Task: estimate the PBE0 result for ordered Na$_{0.5}$Li$_{0.5}$Ta$_{0.5}$Nb$_{0.5}$O$_{3}$ (space group R3) (remark: doubtful: it includes the strain energy of another functional's geometry).
Answer: mixing energy relative to NaLiNb$_{2}$O$_{6}$ and NaLiTa$_{2}$O$_{6}$ in the R3 structure 2.321 meV atom⁻¹